hexagonal gallium mononitride, iridium in an interstitial position (Irᵢ), spin-1/2 center with charge +2, near-Cs symmetry
functional: PBEsol on HSE06 geometries
remark: this charge is never the stable one
total gallium spin population: 0.06 electrons
total iridium spin population: 0.46 electrons
total nitrogen spin population: 0.49 electrons

clean (100) surface of germanium with p(2×2) ordering of buckled dimers, Cl atom (bonded to Al; one of 2 alike) of intact adsorbed AlCl3, adsorbed at an areal density of 0.78/nm²
functional: r2SCAN ΔSCF on r2SCAN+rVV10 geometries
remark: its lab check passed, but had no case like this
BE(Cl 2p3/2) relative to E_vac of the surface prior to adsorption (single-line experimental calibration): 203.60 eV

bare α-Al₂O₃ (11̄02) substrate, surface O atom (bonded to H and 3 Al; donating an H bond to Br; 0.1 Å above the adsorbate-free surface's top heavy atom) beside reacted HBr (split into Br (on Al) and H (on O)), adsorbed at an areal density of 0.82/nm²
functional: r2SCAN+rVV10
remark: other products may be lower
O–H bond length: 0.99 Å
smallest bonded O–Al distance: 1.85 Å
longest O–Al bond length: 2.17 Å
H-bond distance between its own H and the accepting Br atom: 2.16 Å

aqueous cleavage of the Si-O bond of Si(OH)3-OH by acetic acid, 3 extra explicit H2O, [etchant] = 1 M, associative pathway
functional: LC-ωPBE-D3(BJ)/SMD//B3LYP-D4
remark: this method missed its lab check
free energy of the adduct intermediate relative to the isolated reactants at 25 °C: 51.2 kJ mol⁻¹

hydroxylated anatase TiO₂(001) (4.7 terminal OH nm⁻²), reaction OH* + H2O2 → OOH* + H2O (surface group's replacement), 1.28 nm² supercell
functional: transition-state theory on ωB97M-V//r2SCAN+rVV10
remark: not checked against measurements; a higher saddle may lie on the way; the products lie above the transition state
log10(k/s⁻¹) from the adsorbed state at 300 °C: 7.8
log10(k/s⁻¹) from the adsorbed state at 400 °C: 8.6

ferroelectric LiNbO3 (R3c), vanadium (V, which isn't a vacancy) on Nb's site, with the pure elements as reservoirs
functional: rev-vdW-DF2 with HSE06 band edges
remark: not checked against measurements
defect formation energy with E_F halfway between the VBM and CBM: 1.57 eV
energetically most favorable charge state, Fermi level halfway between VBM and CBM: 0.00 e

In(OH)₂(H₂O)-AsH₂ + H₂O₂ reaction in water (In–As bond oxidation, cluster model of InAs), microsolvated by 3 additional H2O, c(etchant) = 1 mol/L, oxidation in multiple steps
functional: r2SCAN-D4/SMD//B3LYP-D4
remark: this method missed its lab check; includes the metal's uptake of water; the metal may hold too few waters
Gibbs energy of the intermediate relative to the separated reactants (with the bond whole and no new group other than water on the metal after the oxidant has split, 25 °C): -272.0 kJ/mol
Gibbs free energy of TS2 (In–As bond cleavage) relative to the separated reactants at 25 °C: -267.0 kJ mol⁻¹

the aqueous cleavage of the Sn-O bond of Sn(OH)3-OSn(OH)3 (a cluster model of SnO2) by HF2⁻, 3 further explicit waters, etchant at 1 mol/L, a path on which the metal first binds the new group
functional: ωB97M-V/SMD//B3LYP-D4
remark: this method missed its lab check; the metal has fewer neighbors than in many solids, so may react far more easily than its film; the metal may hold too few waters; ωB97M-V's barriers on metals are below measured ones; forms with a further bridge, which can be much lower, were left out
gas-phase electronic contribution to ΔG‡ at 25 °C: 3.8 kJ mol⁻¹
continuum solvation component of the Gibbs free energy barrier at 25 °C: 51.5 kJ mol⁻¹
ΔZPVE term in ΔG‡ (25 °C): 0.1 kJ mol⁻¹
thermal enthalpy correction to ΔG‡ (excluding ZPE) at 25 °C: 0.4 kJ mol⁻¹
entropy correction (-TΔS) to the Gibbs activation energy at 25 °C: -1.9 kJ mol⁻¹

outdiffusion of atomic boron at the silicon/titanium-terminated TiSi(210) surface, axes b < c < a, 1.0 B atoms/nm², from its most stable site 2.15 to 4.3 Å deep to that up to 2.15 Å deep
functional: RPBE + harmonic transition-state theory on rescaled rev-vdW-DF2 geometries and vibrations
remark: not checked against measurements
log₁₀(k/s⁻¹) at 200 °C: -6.2
log₁₀(k/s⁻¹) at 300 °C: -2.8
log₁₀(k/s⁻¹) at 400 °C: -0.5

Nb/Pt(111) (single adatom, B step, triangular microfacet)
functional: transition-state theory on PBEsol
remark: the same calculation in r2SCAN+rVV10 missed its lab check on barriers; the adatom is metastable, as it's lower once it enters or rearranges the surface; the prefactor is assumed, and may be tenfold off
step-edge exchange rate per path for adatom descent at 25 °C: 1.4e+11 s⁻¹

hexagonal lanthanum(III) oxide (P3̄m1), pair made of germanium replacing lanthanum and nitrogen replacing oxygen (Ge_La–N_O), charge 0, on the O site with 4 La at 2.37 to 2.45 Å, atom: O with 1 Ge at 1.81 Å and 3 La at 2.57 to 2.71 Å, 1.8 Å from the defect
functional: DFT-r2SCAN
ground-state partial charge on oxygen from Bader analysis: -1.35 e
shift in the QTAIM atomic charge of O from its value in the defect-free crystal: 0.02 e

near-interface H interstitial at coherently strained Al₀.₅Ga₀.₅N on GaN(0001), 2.7 Å into the GaN from interface 1, the Ga face, (0001), of GaN against Al0.5Ga0.5N, bonded to 1 N at charge +1, bonded to 3 Ga at charge -1, Fermi level at the VBM of GaN, against H2 molecules
functional: DFT-HSE06
remark: one site in one model; its depth differs with its charge; not checked against measurements
E^f (q = +1): -0.76 eV

Cl/Si₀.₅Ge₀.₅(100)-(2×1) with two Cl per dimer, one on each atom, N atom (in N2, which has no bond to the surface; bonded to N; one of 2 alike) of reacted N2O (split into N2 (with no bond to the surface) and O (on Si)), adsorbed at an areal density of 0.82/nm²
functional: r2SCAN ΔSCF on r2SCAN+rVV10 geometries
remark: not checked against measurements; one random arrangement of the alloy; other products may be lower; less sure, as electrons probably drifted into a level that the hole pulls down; a charge-transfer final state, so the main line may lie higher
chemical shift ΔE_b of the nitrogen 1s binding energy relative to nitrogen bonded to nitrogen in N₂O vapour: -1.70 eV
N 1s final-state shift with respect to N bound to N in gas-phase N₂O: -1.94 eV

binding of C₆H₆O₂ to aqueous [TaO(C₆H₄O₂)(OH)₂(H₂O)]⁻, giving [Ta(C₆H₄O₂)₂(OH)₂]⁻ with release of 2 H₂O, ligand, in any protonation state: catecholate
functional: ωB97M-V/C-PCM//B3LYP-D4 with no outer waters
remark: not checked against measurements, and ωB97M-V/SMD's mean absolute error on binding constants is 9.3 log units
log K at 25 °C: 9.6

a-Ga-Zn-O (cation ratio Ga:Zn = 5:1), Zn atom (bonded to 4 O; to 5 O without the defect; 2.39 Å from the defect) at an O vacancy with one H 2.2 Å away (charge -1; as H on metal; the missing O was bonded to 2 Ga and 1 Zn; the metals nearest to the vacant site are Ga at 1.4 Å, Ga at 1.6 Å, Zn at 2.4 Å, Ga at 2.7 Å and Zn at 3.1 Å)
functional: DFT-r2SCAN
remark: not checked against measurements; a learned potential made the glass; metals trap two of the electrons; without the cell's charged background, about 0.2 eV higher per unit of positive charge; with the core hole its sign may differ
Zn 1s XPS binding energy shift (initial-state approximation) referenced to the mean of all Zn sites in the defect-free film: 0.44 eV
initial-state Zn 1s core-level binding energy shift relative to the same atom in the defect-free structure: 0.51 eV

tetragonal moly disilicide (I4/mmm), iridium diffusing by the vacancy mechanism, at a Mo lattice site with a paired Mo vacancy, rich limits bounded by the pure elements or by spontaneously forming vacancies, no competing compounds included
functional: PBEsol on r2SCAN geometries
remark: the same calculation in r2SCAN missed its lab check; may not be converged with the cell's size; an upper bound; diffusion in real samples may be far faster
activation energy of diffusion with equilibrium vacancies, Mo-rich: 9.68 eV
activation energy of diffusion with equilibrium vacancies, Si-rich: 7.87 eV